First-principles data

HSE06 on r²SCAN geometries run on amorphous InGaZnO4 (cooled at 3 K/ps), O atom (bonded to 2 In and 1 Ga; 2.93 Å from the defect) at an O vacancy (charge 0; the missing O was bonded to 2 In and 1 Ga; nearest metals Ga at 1.5 Å, In at 1.8 Å, In at 2.4 Å, Zn at 3.2 Å and Zn at 3.2 Å) (remark: such values missed their lab check; a learned potential made the glass) finished: C_Q(¹⁷O) = 4.22 MHz